Calculated properties

At the rev-vdW-DF2 level, SiH2I2 adsorbed on Ru/Si-terminated CsCl-type RuSi(110) precovered with 3.1 PF3 per nm² (slab cell with a surface area of 0.97 nm²) (remark: it may split as it lands) shows a net atoms-in-molecules (AIM) charge of the adsorbate of 0.16 e, a change in surface work function after adsorption of -0.22 eV and a top harmonic vibrational frequency of the adsorbed species of 2156 1/cm.
At the rev-vdW-DF2 level, atomic I adsorbed on Si-terminated CoSi2(111) precovered with 9.0 Cl per nm² (1.12 nm² cell) (remark: the surface itself rearranges; the layer rearranges into a higher form than its reference, and a lower one may exist; may include a further rebuilding of the surface) shows a net atoms-in-molecules (AIM) charge of the adsorbate of -0.31 e, a change in surface work function after adsorption of -0.22 eV and a top harmonic vibrational frequency of the adsorbed species of 125 1/cm.
According to rev-vdW-DF2, RhCl₃* on Al/Rh-terminated RhAl(110) precovered with 4.9 C₂H₅/nm² (slab cell with a surface area of 1.01 nm²) has a net atoms-in-molecules (AIM) charge of the adsorbate of -1.55 e, a change in surface work function after adsorption of 0.92 eV and a top harmonic vibrational frequency of the adsorbed species of 348 1/cm.
According to rev-vdW-DF2, atomic I adsorbed on Si-terminated NbSi2(10-12) precovered with 15.6 Si per nm² (1.53 nm² cell) (remark: the surface itself rearranges; the layer rearranges into a lower form than its reference; an adsorbed state may be short-lived; the layer has a lower arrangement that the search missed; the layer is metastable) has a net atoms-in-molecules (AIM) charge of the adsorbate of -0.46 e, a change in surface work function after adsorption of 0.02 eV and a top harmonic vibrational frequency of the adsorbed species of 133 1/cm.
At the r²SCAN+rVV10 level, PH₃ adsorbate on the clean (110) face of rutile-structured GeO₂ (intact molecule, surface coverage 0.93 nm^-2) shows a net QTAIM charge of the adsorbate of 0.31 e and an E_vac(after adsorption) − E_vac(before adsorption) of -1.13 eV.
At the r²SCAN+rVV10 level, NH₂ adsorbate on hydroxylated monoclinic ZrO₂(1̄11) with surface densities of 2.3 nm⁻² terminal OH, 2.3 nm⁻² bridging OH and 2.3 nm⁻² H₂O (intact molecule, surface coverage 0.75 nm^-2) shows a net QTAIM charge of the adsorbate of -0.04 e, an E_vac(after adsorption) − E_vac(before adsorption) of -0.31 eV and a magnitude of the net Hirshfeld spin moment on the adsorbate of 0.81 μB.
At the r²SCAN+rVV10 level, ZnEt2 adsorbed on GaN(10-10), with one OH on each top Ga and one H on each top N (intact molecule, surface coverage 1.01 nm^-2) shows a net QTAIM charge of the adsorbate of -0.03 e and an E_vac(after adsorption) − E_vac(before adsorption) of 0.39 eV.
According to r²SCAN+rVV10, BF3 adsorbed on bare wurtzite ZnO(10-10) (coverage 0.75 per nm², intact) has a net QTAIM charge of the adsorbate of -0.06 e and an E_vac(after adsorption) − E_vac(before adsorption) of 0.63 eV.
At the r²SCAN+rVV10 level, pyridine adsorbed on β-Si3N4(10-10) with 4.5 NH2 and 4.5 NH per nm² (intact molecule, surface coverage 0.76 nm^-2) shows a net QTAIM charge of the adsorbate of 0.00 e and an E_vac(after adsorption) − E_vac(before adsorption) of 0.10 eV.
According to rev-vdW-DF2, atomic N adsorbed on Rh(111) precovered with 3.0 PF3 per nm² (1.01 nm² cell) has a net atoms-in-molecules (AIM) charge of the adsorbate of -0.67 e, a change in surface work function after adsorption of 0.02 eV and a top harmonic vibrational frequency of the adsorbed species of 524 1/cm.
According to rev-vdW-DF2, SiH₃Cl adsorbed on Si-terminated tetragonal MoSi₂(112) precovered with 2.4 (CH₃)₃CN per nm² (slab cell with a surface area of 1.65 nm²) has a net atoms-in-molecules (AIM) charge of the adsorbate of -0.01 e, a change in surface work function after adsorption of 0.18 eV and a top harmonic vibrational frequency of the adsorbed species of 2197 1/cm.
According to rev-vdW-DF2, Ru(acac)2(CO)2 adsorbed on Ru(10-15) precovered with 5.9 NH per nm² (1.69 nm² cell, acac: acetylacetonate) (remark: the search may have missed a lower arrangement of the layer) has a net atoms-in-molecules (AIM) charge of the adsorbate of -1.08 e, a change in surface work function after adsorption of -0.11 eV and a top harmonic vibrational frequency of the adsorbed species of 3095 1/cm.
At the rev-vdW-DF2 level, SiH₃SiHSiH₃* on Ni/Si-terminated NiSi(111) precovered with 8.6 CO/nm² (slab cell with a surface area of 1.16 nm²) (remark: the layer rearranges into a higher form than its reference, and a lower one may exist) shows a net atoms-in-molecules (AIM) charge of the adsorbate of 0.22 e, a change in surface work function after adsorption of -0.17 eV and a top harmonic vibrational frequency of the adsorbed species of 2210 1/cm.
At the rev-vdW-DF2 level, AlI3 adsorbed on Al-terminated Al3Ta(110) precovered with 8.6 CH3O per nm² (1.4 nm² cell) (remark: an adsorbed state may be short-lived; the layer has a lower arrangement that the search missed) shows a net atoms-in-molecules (AIM) charge of the adsorbate of -0.10 e, a change in surface work function after adsorption of 0.82 eV and a top harmonic vibrational frequency of the adsorbed species of 378 1/cm.
According to rev-vdW-DF2, Co(CH₂CHCH₂)(CO)₃ on Co/Si-terminated CoSi(100) with 5.1 preadsorbed I atoms/nm² (slab cell with a surface area of 1.56 nm²) has a net atoms-in-molecules (AIM) charge of the adsorbate of -0.01 e, a change in surface work function after adsorption of 0.14 eV and a top harmonic vibrational frequency of the adsorbed species of 3130 1/cm.
At the rev-vdW-DF2 level, chd adsorbed on Mo(110) precovered with 3.6 PF3 per nm² (1.12 nm² cell, chd: 1,3-cyclohexadiene) shows a net atoms-in-molecules (AIM) charge of the adsorbate of -0.75 e, a change in surface work function after adsorption of -0.33 eV and a top harmonic vibrational frequency of the adsorbed species of 3076 1/cm.
At the r²SCAN+rVV10 level, BCl₃/c(2×2)-Cl/Cu(100), θ(Cl) = 0.5 ML in fourfold hollow sites (intact molecule, surface coverage 0.99 nm^-2) shows a net QTAIM charge of the adsorbate of 0.00 e and a Φ(with adsorbate) − Φ(without adsorbate) of 0.02 eV.
According to rev-vdW-DF2, H_ad on the Si-terminated Mo₃Si(110) slab already carrying 4.4 Cl adatoms per nm² (slab cell with a surface area of 1.35 nm²) has a net atoms-in-molecules (AIM) charge of the adsorbate of -0.29 e, a change in surface work function after adsorption of 0.01 eV and a top harmonic vibrational frequency of the adsorbed species of 1750 1/cm.
According to rev-vdW-DF2, SiHCl3 adsorbed on Si-terminated IrSi(011) (axes b < a < c) precovered with 3.8 PF3 per nm² (slab cell with a surface area of 1.57 nm²) has a net atoms-in-molecules (AIM) charge of the adsorbate of 0.03 e, a change in surface work function after adsorption of 0.11 eV and a top harmonic vibrational frequency of the adsorbed species of 2210 1/cm.
According to rev-vdW-DF2, ring fragment cyclo[C(CH₂)CCHCHCH] on Al-terminated D0_23-ZrAl₃(110) has a net atoms-in-molecules (AIM) charge of the adsorbate of -2.09 e, a change in work function due to adsorption of one adsorbate per 1.47 nm² of -0.01 eV and a top harmonic vibrational frequency of the adsorbed species of 3114 1/cm.
According to r²SCAN+rVV10, Ti(OiPr)4 adsorbed on hydroxylated bixbyite In2O3(111), with 3.4 bridging OH per nm² (coverage 0.56 per nm², intact) has a net QTAIM charge of the adsorbate of -0.08 e and an E_vac(after adsorption) − E_vac(before adsorption) of -0.51 eV.
At the r²SCAN+rVV10 level, WF₆/TiO₂-terminated tetragonal SrTiO₃(001) (clean) (intact molecule, surface coverage 0.83 nm^-2) (remark: the real surface's reconstruction is left out; at best metastable, as a reacted form is lower in r2SCAN+rVV10) shows a net QTAIM charge of the adsorbate of -0.42 e and an E_vac(after adsorption) − E_vac(before adsorption) of 1.18 eV.
At the rev-vdW-DF2 level, CH₃CH₂CH₂ adsorbed on η2-CuAl(001) terminated by Al and Cu (axes b < c < a) shows a net atoms-in-molecules (AIM) charge of the adsorbate of -0.73 e, a change in work function due to adsorption of one adsorbate per 1.23 nm² of 0.01 eV and a top harmonic vibrational frequency of the adsorbed species of 3000 1/cm.
According to rev-vdW-DF2, CH3 adsorbed on Si-terminated PtSi(011) (axes b < a < c) precovered with 5.1 F per nm² (1.58 nm² cell) (remark: the surface itself rearranges; the layer rearranges into a higher form than its reference, and a lower one may exist) has a net atoms-in-molecules (AIM) charge of the adsorbate of -0.58 e, a change in surface work function after adsorption of -0.29 eV and a top harmonic vibrational frequency of the adsorbed species of 3027 1/cm.